DFT results

Formula, Space group, Case, Theory, Remark, Result
tetragonal Sr₂TiPbO₆, "P4/mmm, tetragonal", -, DFT-PBE, -, lowest optical phonon frequency at Γ (imaginary shown as negative) -261.9 cm-1
tetragonal ordered YAl₂.₅In₀.₅, "I4/mmm, tetragonal", -, r2SCAN+SOC, -, electronic density of states near the Fermi level (within about 0.2 eV) 0.317 states/eV per atom; shear modulus (VRH average) 65.00 GPa; Hill Young's modulus EH 152.3 GPa; C11 167.3 GPa; C12 32.18 GPa; C13 33.35 GPa
tetragonal HfTi₂N₂O, "I4mm, tetragonal", -, DFT-PBE, doubtful: it includes the strain energy of another functional's geometry, formation energy from the elements -1.9 eV/atom
rhombohedral TiCrC₂, "R-3m, rhombohedral", +1.5% biaxial strain in the (0001) plane, DFT-PBEsol, -, cell volume per atom 9 Å³/atom